Calculated properties

Task: estimate the PET-OMat-S (machine-learned potential) result for the neutral Si self-interstitial in GeSi15 (Pmm2) (32-atom cell, Si-rich growth conditions).
Answer: E_f 3.61 eV

Task: estimate the MACE-MPA-0+D3(BJ) (machine-learned potential) result for neutral antisite Hg on the S sublattice (site 1 of 4) in Cd6HgS4Se3 (R3m) (42-atom cell, chemical potentials of the pure elements).
Answer: E_f 2.78 eV

Q: What does MACE-MPA-0 (machine-learned potential) give for the neutral Al vacancy (5-fold site) in LaPtPdAl2 (P4/nmm) (30-atom cell, chemical potentials of the pure elements)?
A: The E_f is 1.94 eV.

Q: What does r²SCAN give for the neutral Fe vacancy (site 1 of 2) in hexagonal BaFeO3 (30-atom cell, chemical potentials of the pure elements) (remark: doubtful)?
A: The E_f is 4.82 eV.

Q: What does r²SCAN give for the neutral Ti vacancy (site 2 of 4) in Ti2SiMoC4 (P3m1) (48-atom cell, chemical potentials of the pure elements)?
A: The E_f is 6.44 eV.

Task: estimate the rVV10 result for the neutral S vacancy (site 2 of 4) in Pb6S4SeTe (Cm) (36-atom cell, chemical potentials of the pure elements).
Answer: E_f 2.29 eV

Q: What does r2SCAN+rVV10 give for the neutral In vacancy (site 1 of 4) in In2SeS (Imm2) (32-atom cell, chemical potentials of the pure elements)?
A: The E_f is 2.97 eV.

Task: estimate the r²SCAN result for the neutral Ga vacancy (next to 4 P) in In5Ga2P5As2 (Imm2) (28-atom cell, chemical potentials of the pure elements).
Answer: E_f 4.64 eV

Task: estimate the r²SCAN result for a neutral In-on-Ga antisite (site 2 of 3) in In3Ga3PAs5 (Pm) (24-atom cell, from the pure elements).
Answer: E_f 0.21 eV

Q: What does mBEEF give for the neutral W vacancy (next to 4 Mo, 4 Ni and 4 W) in W3Mo3Ni2 (P4mm) (32-atom cell, chemical potentials of the pure elements) (remark: doubtful: it includes the strain energy of another functional's geometry)?
A: The E_f is 2.58 eV.

Task: estimate the LDA result for a neutral O vacancy (2-fold site) in LiAlSi2O6 (C222) (40-atom cell, from the pure elements) (remark: doubtful: it includes the strain energy of another functional's geometry).
Answer: E_f 6.05 eV

Q: What does HSE06 give for a neutral Cu interstitial in Sr2Cu4ZnSi3 (P-4m2) (30-atom cell, from the pure elements) (remark: doubtful: it includes the strain energy of another functional's geometry)?
A: The E_f is 1.36 eV.